We ran r²SCAN on CaInAlF6 (P312, #149) and found that its largest Pockels coefficient is 0.61 pm/V, its largest n3r is 2.15 pm/V and its largest n3r over the permittivity along the field is 0.22 pm/V.

We ran r²SCAN on BeS (R3m, #160) and found that its largest Pockels coefficient is 0.29 pm/V, its largest n3r is 3.19 pm/V and its largest n3r over the permittivity along the field is 0.45 pm/V.